Within DFT (r2SCAN), Zr4ON3 (Cmmm) is found to have a crystal density of 7.25 g/cm3, a formation energy ΔE$_{cp}$ relative to the most competing phases of 78 meV per atom, a cohesive energy of 7.11 eV atom⁻¹ and a Fermi-level density of states of 0.34 per eV per atom.
Within r2SCAN+rVV10, yttrium zirconate pyrochlore is found to have a crystal density of 5.47 g/cm3, a formation energy ΔE$_{cp}$ relative to the most competing phases of 56 meV per atom and a cohesive energy of 7.53 eV atom⁻¹.
O$_6$PbTi$_2$ (Pbcn) was studied in r2SCAN+rVV10, where its crystal density equals 6.60 g/cm3, its formation energy ΔE$_{cp}$ relative to the most competing phases equals 5 meV per atom and its cohesive energy equals 5.93 eV atom⁻¹.
Within DFT (r2SCAN), AsPd$_4$Zn (Pnma) is found to have a crystal density of 10.34 g/cm3, a formation energy ΔE$_{cp}$ relative to the most competing phases of 31 meV per atom, a cohesive energy of 3.87 eV atom⁻¹ and a Fermi-level density of states of 0.36 per eV per atom.
Within DFT (r2SCAN), B$_3$CsMg$_4$N$_6$ (P$\bar{1}$) is found to have a crystal density of 2.59 g/cm3, a formation energy ΔE$_{cp}$ relative to the most competing phases of 23 meV per atom and a cohesive energy of 4.93 eV atom⁻¹.
BaGeMgO$_4$ (P6$_3$) was studied in DFT (r2SCAN), where its crystal density equals 4.44 g/cm3, its formation energy ΔE$_{cp}$ relative to the most competing phases equals 33 meV per atom and its cohesive energy equals 5.33 eV atom⁻¹.
Within DFT (r2SCAN), Cu2BeGeS4 (I-42m) is found to have a crystal density of 4.08 g/cm3, a formation energy ΔE$_{cp}$ relative to the most competing phases of 26 meV per atom and a cohesive energy of 4.00 eV atom⁻¹.
TiWFe2Os2Al2 (I-42d) was studied in DFT (r2SCAN), where its crystal density equals 12.13 g/cm3, its formation energy ΔE$_{cp}$ relative to the most competing phases equals 51 meV per atom and its cohesive energy equals 6.07 eV atom⁻¹.